Simulation summary

At the harmonic transition-state theory on r2SCAN+rVV10//rev-vdW-DF2 level, the reaction CH3N(C)CHCN(CH2)CH3* + O* → CH3N(C)CHCN(CH)CH3* + OH* on the Co(0001) surface (remark: the same calculation in rev-vdW-DF2 missed its lab check on barriers; its magnetic state may differ from rev-vdW-DF2's) shows a log10 of the forward rate constant in s⁻¹ (200 °C, per site at unit coverages) of 3.8, a log10 of the forward rate constant in s⁻¹ (300 °C, per site at unit coverages) of 5.4 and a log10 of the forward rate constant in s⁻¹ (400 °C, per site at unit coverages) of 6.6.
At the r2SCAN+rVV10//rev-vdW-DF2 level, the reaction Si2Cl6* → 2 SiCl3* on Si-terminated hexagonal MoSi2(10-11) (remark: not checked against measurements) shows a reaction energy (each species adsorbed separately) of -0.82 eV.
At the PBEsol level, Cr on Zr's site in rock-salt ZrN [Fm-3m] (remark: it may have changed its form; not checked against measurements) shows a change in formation energy at +2% biaxial strain in the (001) plane of 239 meV.
At the r2SCAN+rVV10 level, restructured clean m-HfO2(001) after adsorption of 8.5 HF molecules per nm² (A = 1.05 nm² per surface cell) (remark: a rebuilt layer, which a real surface needn't reach) shows a mean Bader charge before the modification (surface Hf bonded to 2 F of the added atoms) of 2.65 e, a mean Bader charge after the modification (surface Hf bonded to 2 F of the added atoms) of 2.79 e, a mean length of the intact back bonds to O before the modification (surface Hf bonded to 2 F of the added atoms) of 2.069 Å and a mean length of the intact back bonds to O after the modification (surface Hf bonded to 2 F of the added atoms) of 2.151 Å.
According to HSE06 on r2SCAN geometries, a Zn atom (bonded to 3 O; to 4 O without the defect; 1.71 Å from the defect) at an O vacancy (charge 0; the missing O was bonded to 4 Zn; nearest metals Zn at 1.5 Å, Zn at 1.7 Å, Zn at 2.0 Å, Zn at 2.1 Å and Zn at 2.8 Å) in gallium zinc oxide (amorphous, 1 Ga per 5 Zn) (remark: such values missed their lab check; a learned potential made the glass) has a quadrupole coupling C_Q of ⁶⁷Zn of -24.8 MHz.
According to r2SCAN+rVV10, the etch step (*Ge)GeF3 + HF(g) → *GeH + GeF4(g) (HF breaking the last Ge-Ge back bond; once the site has reacted with 2 F2) on germanium (100) surface in the 2×1 reconstruction with one fluorine atom at each end of every dimer (1.28 nm² slab model) has a change in the cell's outward dipole (at the transition state, from the surface before the step) of 0.05 e Å, a Hirshfeld charge of the reacting F atom (at the transition state) of -0.10 e and a Hirshfeld charge of the reacting H atom (at the transition state) of 0.05 e.
According to RPBE on r2SCAN geometries, Ru diffusion via vacancies in CTa [Fm-3m] (substitutional on the Ta site, paired with a Ta vacancy, chemical potentials limited by the elemental phases or spontaneous vacancy formation, competing compounds neglected) (remark: the same calculation in r2SCAN missed its lab check; diffusion in real samples may be far faster) has an activation energy of diffusion with equilibrium vacancies (Ta-rich) of 6.78 eV and an activation energy of diffusion with equilibrium vacancies (C-rich) of 6.37 eV.
According to binary-encounter-Bethe (BEB) theory on Hartree-Fock orbitals with an ωB97M-V threshold, gaseous IrCl3 (name: iridium trichloride) (remark: not checked against measurements; Hartree-Fock's electronic state may differ from DFT's) has an electron-impact ionization rate coefficient (Maxwellian electrons, kT = 2 eV) of 1.9e-16 m³/s, an electron-impact ionization rate coefficient (Maxwellian electrons, kT = 3 eV) of 2e-15 m³/s, an electron-impact ionization rate coefficient (Maxwellian electrons, kT = 5 eV) of 1.5e-14 m³/s and an electron-impact ionization rate coefficient (Maxwellian electrons, kT = 10 eV) of 8.7e-14 m³/s.